Computed values

1. CH$_{3}$CCH$_{2}$* dissociation to CH$_{3}$CCH* + H* at the (110) surface of molybdenum: r²SCAN+rVV10//rev-vdW-DF2 (remark: the same calculation in rev-vdW-DF2 missed its lab check; no saddle, as the path falls straight to the products; the top lies below the separated reactants or products) top of the proposed energy profile, referenced to the adsorbed reactant -0.07 eV
2. RuO(CH$_{2}$CHCHCH$_{2}$)* dissociation into RuO* and CH$_{2}$CHCHCH$_{2}$* on Ru(10$\bar{1}$5): rev-vdW-DF2 (remark: this method missed its lab check; a bond is so stretched that an adsorbate may be little more than its pieces; the path may not begin at the reactant's pose; no saddle, as the path falls straight to the products) top of the proposed energy profile, referenced to the adsorbed reactant 0.19 eV
3. hydrogen transfer from adsorbed SiHBr$_{2}$ to the Si-terminated (10$\bar{1}$1) surface of hexagonal MoSi$_{2}$ to form adsorbed SiBr$_{2}$: r²SCAN+rVV10//rev-vdW-DF2 (remark: the same calculation in rev-vdW-DF2 missed its lab check; the surface itself rearranges; no saddle, as the path falls straight to the products; the top lies below the separated reactants or products) top of the proposed energy profile, referenced to the adsorbed reactant -0.05 eV
4. reaction AlH(N(CH3)2)* → Al(N(CH3)2)* + H* on Al-terminated γ-TiAl(110): r²SCAN+rVV10//rev-vdW-DF2 (remark: the same calculation in rev-vdW-DF2 missed its lab check; no saddle, as the path falls straight to the products; the slab's lower magnetic state isn't used) top of the proposed energy profile, referenced to the adsorbed reactant 0.30 eV
5. BH$_{2}$Cl* dissociation to BHCl* + H* at the (111) surface of rhodium: optB88-vdW//rev-vdW-DF2 (remark: the same calculation in rev-vdW-DF2 missed its lab check; no saddle was found on the path; further bonds break past the saddle; the top lies below the separated reactants or products) top of the proposed energy profile, referenced to the adsorbed reactant 0.01 eV, energy of the highest point on the proposed path relative to the gas-phase reactant -2.07 eV
6. surface reaction SiC(CH$_{3}$)(NCH$_{3}$)$_{2}$(ads) → Me-amd(ads) + Si(ads) on Ir(111), Me-amd: N,N'-dimethylacetamidinate: optB88-vdW//rev-vdW-DF2 (remark: the same calculation in rev-vdW-DF2 missed its lab check; no saddle was found on the path) top of the proposed energy profile, referenced to the adsorbed reactant 0.00 eV